GGA-PBEsol predicts that CoMnSeTe in P3m1 (+1% uniaxial strain along [0001]) has a net magnetic moment of 0.76 μB/atom.
WC gives Mn in Im-3m (at 6 GPa) (remark: doubtful) a net magnetic moment of 0.59 μB/atom.